Simulation summary

- CoPdSi [F-43m]: GGA-PBEsol C<sub>44</sub> 47.22 GPa, orientationally averaged unscreened plasma frequency 5.399 eV, ρ × λ (directional average) 9.116 10⁻¹⁶ Ω m², isotropic Poisson ratio (VRH) 0.351, polycrystalline longitudinal sound velocity 5.911 km s⁻¹, v<sub>t</sub> (polycrystal) 2.829 km s⁻¹